DFT results

Within r2SCAN, indium disilicate (In₂Si₂O₇) (P4₁2₁2) is found to have an electronic permittivity by r2SCAN of 3.41.
Within Boltzmann transport at a constant relaxation time (r2SCAN's bands fitted to HSE06's, with spin-orbit coupling), PtGeTe (Pca21) is found to have a complexity factor with 10²¹ holes per cm³ at 600 K of 9.2.
PbSe2 (Pa-3) was studied in r2SCAN+rVV10, where its bulk modulus equals 43 GPa.
tetragonal silver indium diselenide (gap: HSE06, wavelength: 1550, thickness: 500) was studied in r2SCAN+rVV10 with independent particles and HSE06's gap, at 1550 nm, where its refractive index at 1550 nm, if that lies below the direct gap equals 2.87 and its birefringence at 1550 nm, if that lies below the direct gap equals 0.050.